{"formula": "Al2NP", "sg": "Pmn21", "case": "-2% biaxial strain in the (001) plane", "xc": "DFT (PBEsol)", "lowest optical phonon at the zone centre (negative if imaginary) [cm⁻¹]": 77.19, "mean lattice thermal conductivity at 300 K [W/(m K)]": 28.72, "mean lattice thermal conductivity at 300 K with a single isotope of each element [W/(m K)]": 28.73}
{"formula": "V4In3", "sg": "P6/mmm", "case": "on the lattice of Ti4In3", "xc": "DFT (r2SCAN)", "remark": "doubtful", "lowest optical phonon at the zone centre (negative if imaginary) [cm⁻¹]": -42.62}
{"formula": "delta-Pd2Al3", "xc": "PET-OMAD-S (machine-learned potential)", "lowest optical phonon at the zone centre (negative if imaginary) [cm⁻¹]": 145.3}
{"formula": "orthorhombic In3AlAs2Sb2", "sg": "Cmm2", "case": "under uniaxial strain of +1% in the [010] direction, other dimensions fixed", "xc": "BEEF-vdW", "remark": "doubtful: differences from other cells or methods may come from unequal k-meshes, smearings or other settings", "lowest optical phonon at the zone centre (negative if imaginary) [cm⁻¹]": 41.46}
{"formula": "orthorhombic BeZnSe2", "sg": "Pmn21", "xc": "DFT (PBEsol)", "lowest optical phonon at the zone centre (negative if imaginary) [cm⁻¹]": 65.34, "mean lattice thermal conductivity at 300 K [W/(m K)]": 18.10, "mean lattice thermal conductivity at 300 K with a single isotope of each element [W/(m K)]": 19.45}
{"formula": "tetragonal LaAgGa2Al", "sg": "I-4m2", "xc": "hybrid DFT (HSE06)", "lowest optical phonon at the zone centre (negative if imaginary) [cm⁻¹]": 69.75}
{"formula": "tetragonal Ta4N3", "sg": "I4/mmm", "xc": "DFT (PBEsol)", "lowest optical phonon at the zone centre (negative if imaginary) [cm⁻¹]": 78.09}
{"formula": "hexagonal Au3Zn", "sg": "P-6m2", "xc": "HSE12s", "lowest optical phonon at the zone centre (negative if imaginary) [cm⁻¹]": 37.20}
{"formula": "rhombohedral CsTlO2", "sg": "R-3m", "case": "-2.25% biaxial strain parallel to (0001), zero out-of-plane strain", "xc": "DFT (LDA)", "lowest optical phonon at the zone centre (negative if imaginary) [cm⁻¹]": 57.71, "mean electronic relative permittivity": 5.506, "long-wavelength refractive index (mean over directions)": 2.346}
{"formula": "orthorhombic MgCdHgSe3", "sg": "Imm2", "xc": "PET-MAD-S 1.6 (machine-learned potential)", "lowest optical phonon at the zone centre (negative if imaginary) [cm⁻¹]": 28.59, "mean lattice thermal conductivity at 300 K [W/(m K)]": 1.278, "mean lattice thermal conductivity at 300 K with a single isotope of each element [W/(m K)]": 1.300}
{"formula": "tetragonal Hf2RhCu3", "sg": "P4mm", "case": "external pressure of 8 GPa", "xc": "PET-OMat-S (machine-learned potential)", "lowest optical phonon at the zone centre (negative if imaginary) [cm⁻¹]": 79.94}
{"formula": "triclinic AlSb3Nb4O16", "sg": "P1", "xc": "DFT (r2SCAN)", "lowest optical phonon at the zone centre (negative if imaginary) [cm⁻¹]": 55.38, "mean electronic relative permittivity": 4.820, "long-wavelength refractive index (mean over directions)": 2.195}